Calculated properties

Within DFT (r2SCAN), an O atom (bonded to 1 In, 1 Ga and 1 Zn; 3.15 Å from the defect) at an O vacancy (charge 0; the missing O was bonded to 1 In, 1 Ga and 1 Zn; nearest metals Zn at 1.6 Å, Ga at 1.8 Å, In at 2.5 Å, Zn at 2.6 Å and In at 3.1 Å) in low-density amorphous InGaZnO4 (5.24 g/cm³) (remark: such values missed their lab check; a learned potential made the glass) is found to have a nuclear quadrupole coupling constant C_Q of ¹⁷O of 5.38 MHz and an EFG tensor asymmetry of 0.20.